Simulation summary

tetragonal Dy₅Mg₂ (space group I4/mmm) was studied in GGA-PBEsol, where its shear modulus equals 26 GPa and its Young's modulus equals 64 GPa. Within G0W0@r²SCAN (with r²SCAN's spin-orbit coupling added), trigonal InGeSe₃ (space group P-31m) is found to have a theoretical least direct gap by G0W0 with spin-orbit coupling of 1.87 eV and a theoretical excess of the least direct gap over the band gap by G0W0 with spin-orbit coupling of 0.30 eV. tetragonal MgNi₂O₄ (space group I4₁/amd) was studied in Boltzmann equation in r²SCAN+U, where its share of the lattice thermal conductivity that is tunnelling between modes at 300 K by the Boltzmann equation in r2SCAN+U equals 2.30 % and its mean width of the phonons, as a share of their frequency, at 300 K by the Boltzmann equation in r2SCAN+U equals 0.89 %. tavorite-type iron fluorosulfate (space group C2/c) was studied in r²SCAN+U, where its density equals 3.42 g/cm³ and its energy above competing phases equals -6 meV/atom.